Calculated properties

[MACE-MPA-0 (machine-learned potential)] Pb2CdSnSe4 (No. 160), under uniaxial strain of +0.8% in the [0001] direction: volume = 28 A^3/atom